Simulation summary

1. In5PtBa (P4/mmm): HSE06 hybrid DFT shear modulus (Hill average) 33.68 GPa, Young's modulus (Hill average) 83.01 GPa, elastic constant C11 106.6 GPa, elastic constant C12 24.59 GPa, elastic constant C13 28.65 GPa, elastic constant C33 89.36 GPa
2. Sn8S3Se4Te (R3m): PET-MAD-S 1.6 (machine-learned potential) shear modulus (Hill average) 16.21 GPa, Young's modulus (Hill average) 41.02 GPa, elastic constant C11 71.85 GPa, elastic constant C12 23.13 GPa, elastic constant C13 23.57 GPa, elastic constant C33 24.01 GPa
3. Al2Sn2Si2O11 (P-1): SevenNet-0+D3(BJ) (machine-learned potential) shear modulus (Hill average) 15.97 GPa, Young's modulus (Hill average) 41.92 GPa, highest zone-centre vibration of the computed cell 969.3 cm⁻¹, Poisson's ratio (Hill average) 0.313
4. Zn2Cu4SiGeS8 (Pm): SevenNet-l3i5 (machine-learned potential) shear modulus (Hill average) 28.10 GPa, Young's modulus (Hill average) 74.54 GPa, Poisson's ratio (Hill average) 0.326, longitudinal speed of sound in a polycrystal 5.144 km/s, transverse speed of sound in a polycrystal 2.612 km/s, elastic Debye temperature 328.4 K
5. Pd4ZrHf (F-43m): MACE-MPA-0 (machine-learned potential) shear modulus (Hill average) 59.34 GPa, Young's modulus (Hill average) 158.6 GPa, elastic constant C11 214.2 GPa, elastic constant C12 134.7 GPa, elastic constant C44 77.66 GPa, Poisson's ratio (Hill average) 0.336
6. Na2SnCd2Te4 (C2/m): DFT (PBEsol) shear modulus (Hill average) 7.07 GPa, Young's modulus (Hill average) 19.07 GPa, Poisson's ratio (Hill average) 0.349, longitudinal speed of sound in a polycrystal 2.378 km/s, transverse speed of sound in a polycrystal 1.146 km/s
7. Zn3Ca2 (P-3m1): PET-OMat-S (machine-learned potential) shear modulus (Hill average) 16.09 GPa, Young's modulus (Hill average) 40.28 GPa, elastic constant C11 66.74 GPa, elastic constant C12 25.43 GPa, elastic constant C13 14.33 GPa, elastic constant C33 28.39 GPa
8. Cd3Hg2STe4 (R3m): DFT (PBEsol) shear modulus (Hill average) 13.92 GPa, Young's modulus (Hill average) 37.74 GPa, elastic constant C11 66.23 GPa, elastic constant C12 34.31 GPa, elastic constant C13 30.05 GPa, elastic constant C33 71.50 GPa